DFT results

Sr2Rh2Ga3 [C2/m] | r²SCAN | L* value 73 | CIELAB a* 1 | CIE 1976 b* coordinate 2 | C*ab 2
BaAg2SnGe [I4mm] | r²SCAN | L* value 72 | CIELAB a* 1 | CIE 1976 b* coordinate -4 | C*ab 4